Computed values

With r²SCAN, we obtain for an O atom (bonded to 2 In, 1 Ga and 1 Zn; 2.80 Å from the defect) at interstitial H (charge -1; as a hydroxyl; nearest metals Ga at 2.5 Å, Ga at 2.7 Å, In at 2.7 Å, Zn at 2.7 Å and Ga at 2.8 Å) in InGaZnO4 in the amorphous state (remark: not checked against measurements; a learned potential made the glass; it may ionize in a larger cell; metals trap two of the electrons, and in HSE06 such forms are almost never as stable as charge +1; includes a lasting rearrangement of the glass; without the cell's charged background, about 0.2 eV higher per unit of positive charge; with the core hole its sign may differ) an O 1s XPS binding energy shift (initial-state approximation) referenced to the mean of all O sites in the defect-free film of 0.94 eV and an O 1s binding energy shift in the initial-state approximation, relative to the same atom without the defect of 0.25 eV.